## the gas-phase dissociative electron attachment e⁻ + As(CF3) → As⁻ + CF3
PBE0-D3(BJ)//ωB97X-D3(BJ) results
remark: not checked against measurements
reaction threshold energy from thermochemistry at 0 K: 1.50 eV

## gas-phase DI channel e⁻ + SbO2Br → 2e⁻ + SbOBr⁺ + O
PBE0-D3(BJ)//ωB97X-D3(BJ) results
remark: not checked against measurements
reaction threshold energy from thermochemistry at 0 K: 11.78 eV

## gas-phase DI channel e⁻ + CoCl2(OH2) → 2e⁻ + CoCl(OH2)⁺ + Cl
r2SCAN-D4//ωB97X-D3(BJ) results
remark: not checked against measurements
reaction threshold energy from thermochemistry at 0 K: 11.38 eV

## gas-phase dissociative ionization e⁻ + SiH(OEt)3 → Si(OEt)3⁺ + H + 2 e⁻
PBE0-D3(BJ)//ωB97X-D3(BJ) results
remark: not checked against measurements
reaction threshold energy from thermochemistry at 0 K: 9.80 eV

## gas-phase ion-pair formation e⁻ + GeMe3(NHtBu) → GeMe2(NHtBu)⁺ + CH3⁻ + e⁻
ωB97M-V//ωB97X-D3(BJ) results
remark: not checked against measurements
reaction threshold energy from thermochemistry at 0 K: 8.92 eV

## gas-phase dissociative ionization e⁻ + AuMe3 → AuMe2 + CH3⁺ + 2 e⁻
B2GP-PLYP-D3(BJ)//ωB97X-D3(BJ) results
remark: not checked against measurements
reaction threshold energy from thermochemistry at 0 K: 11.48 eV

## gas-phase DI channel e⁻ + TaHCl → 2e⁻ + TaH⁺ + Cl
CCSD(T)//ωB97X-D3(BJ) results
remark: not checked against measurements; a ground state's spin is unsure
reaction threshold energy from thermochemistry at 0 K: 12.04 eV

## gas-phase ion-pair formation e⁻ + RuMeF2 → RuF2⁻ + CH3⁺ + e⁻
B2GP-PLYP-D3(BJ)//ωB97X-D3(BJ) results
remark: not checked against measurements
reaction threshold energy from thermochemistry at 0 K: 9.74 eV

## the gas-phase dissociative ionization e⁻ + Sb(vinyl)Cl2 → Sb(vinyl)Cl + Cl⁺ + 2 e⁻
ωB97M-V//ωB97X-D3(BJ) results
remark: not checked against measurements
reaction threshold energy from thermochemistry at 0 K: 16.33 eV

## gas-phase dissociative ionization e⁻ + MgH(vinyl) → Mg(vinyl)⁺ + H + 2 e⁻
B2GP-PLYP-D3(BJ)//ωB97X-D3(BJ) results
remark: not checked against measurements
reaction threshold energy from thermochemistry at 0 K: 9.54 eV

## gas-phase dissociative ionization e⁻ + InEtCl2 → InEtCl + Cl⁺ + 2 e⁻
B2GP-PLYP-D3(BJ)//ωB97X-D3(BJ) results
remark: not checked against measurements
reaction threshold energy from thermochemistry at 0 K: 16.71 eV

## gas-phase dissociative ionization e⁻ + AsH2(OtBu) → AsH(OtBu)⁺ + H + 2 e⁻
CCSD(T)//ωB97X-D3(BJ) results
remark: not checked against measurements
reaction threshold energy from thermochemistry at 0 K: 10.41 eV

## gas-phase dissociative ionization e⁻ + C6H5Cl → C6H4Cl (SMILES Clc1[c]cccc1) + H⁺ + 2 e⁻, parent molecule: chlorobenzene
r2SCAN-D4//ωB97X-D3(BJ) results
reaction threshold energy from thermochemistry at 0 K: 18.25 eV

## gas-phase dissociative ionization e⁻ + AlCl(NEtMe) → Al(NEtMe) + Cl⁺ + 2 e⁻
r2SCAN-D4//ωB97X-D3(BJ) results
remark: not checked against measurements
reaction threshold energy from thermochemistry at 0 K: 16.67 eV

## the gas-phase ion-pair formation e⁻ + WO2Me → WO2⁻ + CH3⁺ + e⁻
r2SCAN-D4//ωB97X-D3(BJ) results
remark: not checked against measurements
reaction threshold energy from thermochemistry at 0 K: 11.39 eV

## the gas-phase dissociative ionization e⁻ + c-C2H4O → C2H3O (SMILES [CH]1CO1) + H⁺ + 2 e⁻, parent molecule: ethylene oxide
ωB97M-V//ωB97X-D3(BJ) results
reaction threshold energy from thermochemistry at 0 K: 17.87 eV

## the gas-phase dissociative ionization e⁻ + AlCl2(NSi2H6) → AlCl2 + NSi2H6⁺ (rearranged) + 2 e⁻
PBE0-D3(BJ)//ωB97X-D3(BJ) results
remark: not checked against measurements
reaction threshold energy from thermochemistry at 0 K: 10.44 eV

## gas-phase dissociative ionization e⁻ + AsMe2(NCO) → AsMe2⁺ + NCO + 2 e⁻
CCSD(T)//ωB97X-D3(BJ) results
remark: not checked against measurements
reaction threshold energy from thermochemistry at 0 K: 11.40 eV

## the gas-phase dissociative ionization e⁻ + Ir(hfac)(CO)2 → Ir(CO)2⁺ + hfac + 2 e⁻, hfac: hexafluoroacetylacetonato
ωB97M-V//ωB97X-D3(BJ) results
remark: not checked against measurements; a ground state's spin is unsure
reaction threshold energy from thermochemistry at 0 K: 13.02 eV

## the gas-phase dissociative ionization e⁻ + CoCl(NH2) → CoCl⁺ + NH2 + 2 e⁻
CCSD(T)//ωB97X-D3(BJ) results
remark: not checked against measurements
reaction threshold energy from thermochemistry at 0 K: 12.16 eV

## gas-phase dissociative electron attachment e⁻ + Ir(Me-amd) → Ir⁻ + Me-amd, Me-amd: N,N'-dimethylacetamidinato
PBE0-D3(BJ)//ωB97X-D3(BJ) results
remark: not checked against measurements
reaction threshold energy from thermochemistry at 0 K: 1.51 eV

## gas-phase dissociative ionization e⁻ + Ru(EtCp)(CO) → Ru(CO)⁺ + EtCp + 2 e⁻
ωB97M-V//ωB97X-D3(BJ) results
remark: not checked against measurements
reaction threshold energy from thermochemistry at 0 K: 10.98 eV

## Br⁻ production by DEA to gas-phase SiH2BrI with SiH2I as the neutral fragment
ωB97M-V//ωB97X-D3(BJ) results
remark: not checked against measurements
reaction threshold energy from thermochemistry at 0 K: 0.61 eV

## gas-phase dissociative electron attachment e⁻ + Ru(tBu-dad) → Ru + tBu-dad⁻, tBu-dad: 1,4-di-tert-butyl-1,4-diazabutadiene
PBE0-D3(BJ)//ωB97X-D3(BJ) results
remark: not checked against measurements; a ground state's spin is unsure; an atom's spin-orbit lowering may be too small
reaction threshold energy from thermochemistry at 0 K: 2.10 eV